First-principles data

1. appearance of H⁺ from gaseous SiH2I under electron impact (co-products: SiHI + 2 e⁻): PBE0-D3(BJ)//ωB97X-D3(BJ) (remark: not checked against measurements) thermochemical reaction threshold ΔE(0 K) 16.21 eV
2. OH-covered a-SiO2 with 4.1 OH nm⁻², reaction O-H* + O-Hf(NEt2)3* → (O)2Hf(NEt2)2* + HNEt2 (later ligand exchange; following O-H* + Hf(NEt2)4 → O-Hf(NEt2)3* + HNEt2; the grafted Hf is bonded to one O of the surface), surface cell area 1.45 nm²: HSE06-D3(BJ)//r2SCAN+rVV10 (remark: not checked against measurements; may be largely strain; one patch of a glass that a learned potential made) reaction energy to the separated products -0.02 eV, ΔEr to the adsorbed product state, prior to desorption -0.57 eV, product desorption energy 0.55 eV
3. interstitial Pb in fluorinated silica glass (SiOF) containing 7% F, charge 0 e, most stable site in each amorphous cell, cell-averaged: HSE06 on r2SCAN geometries (remark: not checked against measurements; the glass is a bond-switching model) solution energy referenced to the isolated Pb atom 0.12 eV
4. the aqueous cleavage of the Si-N bond of Si(OH)3-NH2 (a cluster model of silicon nitride) by water, 6 further explicit waters, in pure water, associative path: r2SCAN-D4/SMD//B3LYP-D4 (remark: this method missed its lab check; ωB97M-V's Si-N barriers are far below those from measured etch rates) Gibbs free energy barrier at 25 °C (largest rise from the reactants or any preceding minimum) 32.0 kJ mol⁻¹, log10 k (Eyring, per bond, k in s⁻¹, 25 °C, pure water) 7.2
5. SiC in P63mc, 4H, uniaxial tensile stress along [2-1-10]: r2SCAN (remark: on a coarse k-mesh that may miss the band edges) energy gap Eg at the strain of maximum r2SCAN stress 0.00 eV
6. In-Ga-Zn oxide (amorphous, 1:1:2 metal atomic ratio), O atom (bonded to 1 In and 3 Zn at 1.92 to 2.19 Å), pristine, quenched model 3: HSE06 on r2SCAN geometries (remark: such values missed their lab check; a learned potential made the glass) ¹⁷O quadrupolar coupling constant C_Q 1.29 MHz
7. W(110)/m-HfO2(010)/W(110) MIM structure with 5.6 added oxygen atoms per nm², W atom (bonded to 2 O at 2.18 to 2.35 Å and 7 W at 2.59 to 3.15 Å; 2.7 Å from the defect's centre; in the electrode's outer plane) at a W vacancy (in the electrode's outer plane) in a stack: r2SCAN ΔSCF (remark: atoms' shifts narrowly missed their lab check; one small model of the interface) EB(W 4f, with defect) − EB(W 4f, same atom without defect) 0.39 eV
8. PtSi in Pnma, free-standing 0.56 nm thick (100) film, 8 atomic layers thick, terminated on each side by Si 0.96 Å above the next Pt plane before relaxation, current in the [001] direction at 300 K: PBEsol + non-self-consistent spin-orbit coupling on rescaled r2SCAN geometries (remark: not checked against measurements) ballistic conductance per unit width for a Fermi level shift of -0.2 eV 4.76 G₀/nm, ballistic conductance per unit width for a Fermi level shift of -0.1 eV 4.08 G₀/nm, ballistic conductance per unit width for a Fermi level shift of +0.1 eV 2.84 G₀/nm, ballistic conductance per unit width for a Fermi level shift of +0.2 eV 2.29 G₀/nm